Calculated properties

At the RPBE//rev-vdW-DF2 level, the reaction AlH(dmap)* → AlH* + dmap* on Al/Ni-terminated NiAl(110) (dmap: 1-dimethylamino-2-propoxide) (remark: this method puts whole depositions too far uphill) shows a ΔE of reaction with adsorbates at infinite separation of 1.15 eV.

At the optB88-vdW//rev-vdW-DF2 level, the elementary step CH3N(CH)CH* → CH3NCH* + CH* on RhAl(110) with mixed Al/Rh termination (remark: not checked against measurements) shows a ΔE of reaction with adsorbates at infinite separation of -0.20 eV.

At the r²SCAN+rVV10//rev-vdW-DF2 level, N(CH3)2* → CH3NCH2* + H* on W(110) (remark: not checked against measurements) shows a ΔE of reaction with adsorbates at infinite separation of -1.16 eV.

According to r²SCAN+rVV10, the reaction O-H* + Ru(EtCp)2 → O-Ru(EtCp)* + EtCpH (Ru(EtCp)2 = bis(ethylcyclopentadienyl)ruthenium) at a full inhibitor layer of bis(dimethylamino)dimethylsilane (bound by SiMe2(NMe2)2 + H* → SiC4H12N* + C2H7N; 1.7 per nm²) on amorphous HfO2 with 6.7×10¹⁴ OH/cm² (1.19 nm² cell) (remark: not checked against measurements; a surface atom is drawn up, over an unknown barrier; one patch of a glass that a learned potential made) has a ΔE_r for forming the adsorbed products from the non-interacting reactants of 2.45 eV.

At the rev-vdW-DF2 level, the elementary step *CoO → *Co + *O on Co(0001) (remark: this method puts whole depositions too far uphill) shows a ΔE of reaction with adsorbates at infinite separation of -0.27 eV.

According to optB88-vdW//r²SCAN+rVV10, the reaction HfCp(NMe2)3 → C11H22HfN3* + H* (by C-H scission; HfCp(NMe2)3 = (cyclopentadienyl)tris(dimethylamido)hafnium) at a full inhibitor layer of benzaldehyde (bound by benzaldehyde → C7H5O* + ½ H2; 2.5 per nm²), less one molecule per cell, on bare Ru(0001) (1.57 nm² cell) (remark: not checked against measurements) has a ΔE_r for forming the adsorbed products from the non-interacting reactants of -0.81 eV.

According to r²SCAN+rVV10, the reaction Si-Si + HCl → Si-Cl + H-Si of one molecule with one Si-Si bond in amorphous SiC:H with a hydrogen content of 42 at.% (simulation cell Si40C44H60) (at one 2.39 Å bond picked as typical, with the attacked Si bonded to 2 C and 2 Si, and the leaving Si to 1 H, 2 C and 1 Si at angles of 98°, 116° and 116° to the bond) (remark: this method missed its lab check on reaction energies; the glass is a bond-switching model) has an energy of the product minus that of the free molecule plus the empty glass of -0.58 eV.

According to r²SCAN on r²SCAN+rVV10 geometries, the reaction Si-O + HF → Si-F + H-O of one molecule with one Si-O bond in BSG (Si30B8O72, B:Si = 4:15) (at one 1.62 Å bond picked for a low transition state, with the attacked Si bonded to 4 O, and the leaving O to 2 Si at an angle of 130° to the bond) (remark: the same calculation in r2SCAN+rVV10 missed its lab check on reaction energies; the glass is a bond-switching model; the attacked bond doesn't fully break) has an energy of the product minus that of the free molecule plus the empty glass of 0.28 eV.

At the ωB97M-V//r²SCAN+rVV10 level, the reaction SiH2I2 → SiH2I* + I* on amorphous Si3N4 with 4.3 NH2 and 4.3 NH per nm² (1.16 nm² cell) (remark: not checked against measurements; its edge-sharing tetrahedra may be unusually reactive; one patch of a glass that a learned potential made; the slab has a lower form) shows a ΔE_r for forming the adsorbed products from the non-interacting reactants of -1.07 eV.

According to optB88-vdW//rev-vdW-DF2, I atom transfer from adsorbed Al(C2H5)3I to the Al-terminated Al3Ta(110) surface, leaving Al(C2H5)3* (remark: this method puts whole depositions too far uphill) has a ΔE of reaction with adsorbates at infinite separation of -0.29 eV.

According to rev-vdW-DF2, the reaction CF3C(O)O* → CF3* + CO2* on Rh(111) (remark: not checked against measurements) has a ΔE of reaction with adsorbates at infinite separation of 0.17 eV.

According to optB88-vdW//r²SCAN+rVV10, the reaction HfCl4 → HfCl4* (between the inhibitors) at a full inhibitor layer of 3-hexyne (bound by hexyne + H* → C6H11*; 2.7 per nm²) on amorphous TiO2 with 4.1×10¹⁴ OH/cm² (1.46 nm² cell) (remark: not checked against measurements; one patch of a glass that a learned potential made) has a ΔE_r for forming the adsorbed products from the non-interacting reactants of -1.91 eV.

According to rev-vdW-DF2, the reaction Al(CH3)2ClF* → Al(CH3)2F* + Cl* on Al-terminated Al3Ti(110) (remark: this method puts whole depositions too far uphill) has a ΔE of reaction with adsorbates at infinite separation of 0.13 eV.

According to rev-vdW-DF2, the surface reaction SiF2I* → SiFI* + F* on the Ni-terminated δ-Ni2Si(100) surface (axes b < a < c) (remark: not checked against measurements; a bond is so stretched that an adsorbate may be little more than its pieces; an adsorbate has partly split) has a ΔE of reaction with adsorbates at infinite separation of 0.63 eV.

According to RPBE//rev-vdW-DF2, Al(C2H5)(acac)* → Al(C2H5)* + acac* on CoAl(110) (Al/Co termination) (acac: acetylacetonate) (remark: this method puts whole depositions too far uphill; the program warned about an electronic state) has a ΔE of reaction with adsorbates at infinite separation of 0.38 eV.

According to optB88-vdW//rev-vdW-DF2, the MoSi2(10-11) surface reaction SiH2Cl* → SiHCl* + H* (hexagonal crystal structure, Si-terminated slab) (remark: not checked against measurements; a pose with a barely broken bond is lower) has a ΔE of reaction with adsorbates at infinite separation of -0.68 eV.

According to r²SCAN on r²SCAN+rVV10 geometries, the reaction Zr-O + H2O → Zr-OH + H-O of one molecule with one Zr-O bond in amorphous-phase ZrSiO4 (mean over 3 typical bonds) (remark: the same calculation in r2SCAN+rVV10 missed its lab check on reaction energies; a learned potential made the glass; the search is unsure in glasses with a metal; at some sites the attacked bond doesn't fully break; at some sites it includes a lasting rearrangement of the glass) has an energy of the product minus that of the free molecule plus the empty glass of 0.79 eV.

According to optB88-vdW//rev-vdW-DF2, dissociation of surface-bound cyclo[CH2CH2CH2CHCH] into cyclo[CH2CH2CHCHCH]* and H* on NbSi2(10-12) terminated by Si (remark: not checked against measurements) has a ΔE of reaction with adsorbates at infinite separation of -0.02 eV.

At the rev-vdW-DF2//r²SCAN+rVV10 level, the reaction Mo(cht)(CO)3 → Mo(cht)(CO)2* + CO* (Mo(cht)(CO)3 = tricarbonyl(cycloheptatriene)molybdenum) at a full inhibitor layer of butanethiol (bound by BuSH → C4H9S* + ½ H2; 5.9 per nm²), less one molecule per cell, on bare Mo(110) (1.54 nm² cell) (remark: not checked against measurements; a spectator ligand has slipped on or left its metal; other bonds change too; the inhibitors move aside, over an unknown barrier) shows a ΔE_r for forming the adsorbed products from the non-interacting reactants of -0.10 eV.

According to RPBE//rev-vdW-DF2, the conversion of adsorbed Mo(NH2)I to adsorbed Mo(HI)(NH) on Mo/N-terminated β-Mo2N(001) (remark: this method puts whole depositions too far uphill; the program warned about an electronic state) has a ΔE of reaction with adsorbates at infinite separation of 2.41 eV.

At the rev-vdW-DF2 level, the reaction Ta(N(CH3)2)4(NH)* → Ta(N(CH3)2)4N* + H* on N-terminated ε-TaN(10-11) (remark: this method puts whole depositions too far uphill) shows a ΔE of reaction with adsorbates at infinite separation of -0.98 eV.

At the optB88-vdW//r²SCAN+rVV10 level, the reaction O-H* + MoO2Cl2 → O-MoO2Cl* + HCl at a full inhibitor layer of bis(dimethylamino)dimethylsilane (bound by SiMe2(NMe2)2 + H* → SiC4H12N* + C2H7N; 2.3 per nm²) on hydroxylated monoclinic ZrO2(-111), with 4.5 bridging OH per nm² (1.33 nm² cell) (remark: not checked against measurements; other bonds change too; the reference layer relaxed to a lower form) shows a reaction energy to the fully separated products, referenced to the separated reactants of 0.80 eV.

According to r²SCAN+rVV10//rev-vdW-DF2, the reaction IrCl3* + Si* → IrCl2* + SiCl* on Si-terminated IrSi(011) (axes b < a < c) (remark: this method puts whole depositions too far uphill; a bond is so stretched that an adsorbate may be little more than its pieces) has a ΔE of reaction with adsorbates at infinite separation of -0.81 eV.

At the r²SCAN+rVV10 level, the etch step F2(g) → F (on a further Si) + F (on a further Si), with the surface's Si-Si parted (the first reaction of F2 near the Si-Si dimer bond of (*O)2(*SiH)SiH; O inserted in two of its back bonds) on Si(100)-(2×1), with one H on each dimer atom (1.18 nm² cell) (remark: not checked against measurements) shows a reaction energy with the separated reactants as the zero of energy of -7.01 eV.